am-InGaZnO<sub>4</sub>, O atom (bonded to 1 In, 1 Ga and 2 Zn; 2.47 Å from the defect) at an O vacancy (charge +2; the missing O was bonded to 3 In and 1 Zn; nearest metals In at 2.1 Å, Zn at 2.2 Å, In at 2.4 Å, In at 2.9 Å and Ga at 3.0 Å) by HSE06 on r2SCAN geometries (remark: such values missed their lab check; a learned potential made the glass) => ¹⁷O quadrupolar coupling constant C_Q 2.28 MHz